First-principles data

Mg2SnSiP4 (I-4, tetragonal)
functional: DFT (r2SCAN)
bulk elastic modulus: 70 GPa

RbMn4S8 (R-3m)
functional: DFT (r2SCAN)
computed energy gap: 0.00 eV

ScWB3 (Cmcm, orthorhombic)
functional: DFT (r2SCAN)
theoretical density: 8.74 g/cm3
decomposition energy (negative if stable): 38 meV per atom
E_coh: 6.83 eV/atom
density of states at the Fermi level: 0.16 per eV per atom

HfTa5C6 (C2/m, monoclinic)
functional: DFT (r2SCAN)
r²SCAN adsorption energy of F: -1.872 eV

ErCuS2 (Pnma, orthorhombic)
functional: hybrid DFT (HSE06)
remark: 4f levels left out
computed smallest direct gap: 2.72 eV
computed E_gap with SO coupling: 2.61 eV

ordered YTe0.5Se0.5 (R3m, rhombohedral)
functional: r2SCAN+rVV10
E_f: -1.83 eV/atom

LiNbO3-type ZnTiO3 (R3c)
functional: hybrid DFT (HSE06)
computed energy gap: 4.65 eV
expt.: ZnTiO3 (R-3): band gap = 3.06 eV

CaSi2O5 (P-1), interstitial F
functional: the study of a defect (r2SCAN, against HSE06's band edges, with one trapped carrier's self-interaction removed)
mid-gap defect formation energy in the most favourable chemical-potential limit: 1.73 eV
formation energy of interstitial F at mid-gap, referenced to elemental F: -1.53 eV

HfMoSb4 (Cm, monoclinic), (2 0 -3) surface plane
functional: r2SCAN+rVV10
γ_surf: 1.16 J/m2

Er2ZnS4 (Pnma, orthorhombic), (0 0 1) surface plane
functional: r2SCAN+rVV10
γ_surf: 0.91 J/m2

olivine-type Mg2SiS4
functional: r2SCAN+rVV10
magnetic moment per atom: 0.00 μ_B/atom

ordered MgSe0.2S0.8 (I4/mmm, tetragonal)
functional: DD-r2SCANH with spin-orbit coupling
lowest direct band-to-band transition energy minus band gap in DD-r2SCANH: 0.14 eV